{"compound": "AuCu", "space_group": "I41/amd", "system": "(110) surface, 12.0 Å film", "method": "rev-vdW-DF2", "remark": "doubtful: it includes the strain energy of another functional's geometry", "surface energy γ [J/m^2]": 1.48}
{"compound": "LiBS2", "space_group": "I-42d", "method": "DFT-PBEsol", "atomic volume [Å^3/atom]": 14.5}